Task: estimate the r2SCAN result for Ru substituting for Ti at the coincidence interface of C54 TiSi2(001) with Si-terminated 3C-SiC(111) (one solute atom per 0.59 nm², matched at 3:7 surface cells, rotated by 10.7°, SiC strained by 1.6% and 1%, with a the shortest axis and c the longest) (remark: this method missed its lab check; an idealized interface, with no sites tried inside the SiC; includes a transfer of charge that parted faces wouldn't have).
Answer: Δ(2γ_int) per solute atom in the Rice-Wang model, solute on the SiC fracture surface (negative = embrittling) 2.51 eV and change in Griffith work of interfacial separation due to the solute, per unit area, solute on the SiC free surface after cleavage 0.68 J/m2

Task: estimate the r2SCAN+rVV10 result for the reaction Ge-S + H2 → Ge-H + H-S of one molecule with one Ge-S bond in non-crystalline GeS2 (in the product formed at one 2.33 Å bond chosen for its low-lying saddle point, between the attacked Ge (bonded to 4 S) and the leaving S (bonded to 3 Ge, at 76° and 81° to the bond)) (remark: a learned potential made the glass).
Answer: distance between the attacked Ge and the leaving S 3.61 Å, r(Ge_attacked–H_mol) for the molecule's attacking atom 1.53 Å, internuclear distance r between the attacking and transferred H atoms of the molecule 2.19 Å and r(leaving S···transferred H) 1.35 Å

Q: What does RPBE//r2SCAN+rVV10 give for the reaction B-N-H* + SiH2Cl2 → B-N-SiH2Cl* + HCl (next cycle's ligand exchange; following N-H* + BCl3 → N-BCl2* + HCl and then N-BCl2* + NH3 → N-BCl(NH2)* + HCl and then N-BCl(NH2)* + NH3 → N-B(NH2)2* + HCl; the grafted B is bonded to one NH of the surface) on β-Si3N4(0001) surface with 6.0 NH2/nm² and 6.0 NH/nm² (simulation box cross-sectional area: 1.50 nm2) (remark: r2SCAN+rVV10 missed its lab check on barriers)?
A: The E_a (largest rise from a local minimum to a saddle point) is 0.37 eV, the transition-state energy relative to the separated reactants is 0.55 eV, the reverse energy barrier, maximum climb from a local minimum to a saddle point is 0.52 eV and the overall energy barrier including desorption (largest rise from any state to a subsequent one) is 0.64 eV.

Task: estimate the ωB97M-V//r2SCAN+rVV10 result for Cr(CO)6 adsorbed on the clean m-HfO2(-111) surface (molecular adsorbate, areal density 0.76 nm⁻²) (remark: not checked against measurements).
Answer: adsorption energy E_ads (negative = exothermic) -1.36 eV

Q: What does LAK ΔSCF on r2SCAN geometries give for the nearest metal to an H on metal at interstitial H (charge -1) in amorphous In-Ga-Zn oxide (In:Ga:Zn = 1:2:1) (remark: not checked against measurements; a learned potential made the glass; most sites include a lasting rearrangement of the glass; most sites probably have a lower form)?
A: The 1σ of the Ga 2p CLS (N = 15 sites with Ga as that atom) is 0.33 eV and the 1σ of the Zn 2p CLS (N = 12 sites with Zn as that atom) is 0.28 eV.

Q: What does HSE06 on r2SCAN geometries give for an O atom (bonded to 2 In and 1 Zn; 2.74 Å from the defect) at interstitial H (charge +1; as a hydroxyl; nearest metals In at 2.5 Å, In at 2.5 Å, In at 2.6 Å, In at 2.7 Å and In at 3.5 Å) in amorphous ternary oxide containing indium and zinc in a mole ratio of 1 to 2 (remark: such values missed their lab check; a learned potential made the glass; includes a lasting rearrangement of the glass; the sign means little, as η is near 1)?
A: The NQCC C_Q for ¹⁷O is -4.11 MHz.

Q: What does HSE06-D3(BJ)//r2SCAN+rVV10 give for the reaction SiH(NMe2)3 → SiH(NMe2)2* + NMe2* (dissociative adsorption) on bare, siloxane-bridged (0001) surface of α-quartz SiO2 (simulation box cross-sectional area: 1.44 nm2) (remark: one edge is a state of the slab's back)?
A: The calculated gap between the highest occupied and lowest unoccupied levels of the unreacted thin slab (surface states included) is 7.71 eV, the E_HOMO − E_vac of the slab before the reaction step is -9.72 eV, the energy of the slab's lowest unoccupied state relative to the vacuum level before reaction is -2.01 eV and the calculated band gap of the thin slab at the transition state (surface states included) is 4.39 eV.

Task: estimate the LAK on r2SCAN geometries result for wurtzite CdS, space group P6₃mc (No. 186), doped with In at 1.39% of the Cd sites (2.8×10^20 cm^-3) (periodically arranged neutral impurities, cell dimensions from r2SCAN+rVV10 for the undoped crystal, no spin-orbit interaction) (remark: the same calculation in HSE06 missed its lab check).
Answer: calculated doping-induced change in the separation of the host-like conduction and valence band edges -0.034 eV